Formula & Space group & Case & Functional & Result \\
\hline
hexagonal tungsten disilicide & - & Pt_W, 1 of 9 replaced & HSE06 & substitution energy 2.08 eV \\
ordered Cs0.25Rb0.25Li0.5Br & Imm2 & - & GGA-PBEsol & heat of formation -1.77 eV atom⁻¹ \\
In4Te3S & Fmm2 & - & HSE06 & heat of formation -0.39 eV atom⁻¹ \\
Y2CSe & P63/mmc & N substituting for C, 1 in 8 & r²SCAN & lattice parameter along the a axis 3.752 Å; c-axis length 13.22 Å; average distance from the dopant site to its 6 nearest neighbors 2.544 Å; relative change in volume per atom -0.968 % \\
MnNi6Zn & P-6m2 & - & HSE06 & density of states within about 0.4 eV of the Fermi energy 0.334 states/eV per atom; spin polarization near E_F -34.80 %; highest spin magnetic moment among all atomic sites 3.931 μ_B \\
Mg2AuSn & P4/mmm & Ni_Au, 1 of 8 replaced & r²SCAN & lattice parameter along the a axis 3.300 Å; c-axis length 7.443 Å; average distance from the dopant site to its 8 nearest neighbors 2.752 Å; relative change in volume per atom -1.769 % \\
δ-AuSn & P63/mmc & - & mBEEF & density of states within about 0.4 eV of the Fermi energy 0.297 states/eV per atom \\
TaNb2W3 & P4/mmm & - & HSE03 & density of states within about 0.2 eV of the Fermi energy 0.653 states/eV per atom \\